Simulation summary

| crystal | functional | remark | formation energy relative to CH4(g), H2O(g) and H2(g) [eV] |
|---|---|---|---|
| CHCO/Ir(100) | rev-vdW-DF2 | this method missed its lab check | 1.96 |